Computed values

When SrSn3S4 in R3, no. 146 is calculated with r²SCAN+rVV10, the E_form is -1.0 eV per atom.
When Er5Pt3 in P63/mcm, no. 193 (compare: mixture) is calculated with RPBE (remark: 4f levels left out), the RPBE band gap is 0.00 eV.
When ThInPo in P-3m1, no. 164 is calculated with r2SCAN, the volume per atom is 36 Å³ per atom.
We ran PBEsol on HfO2: polar orthorhombic HfO2 with 2 La and 2 H added, and 2 Hf and 1 O removed, in charge state −2, structure 4ddb76 and found that its E_rel (start = 0) is -4.14 eV.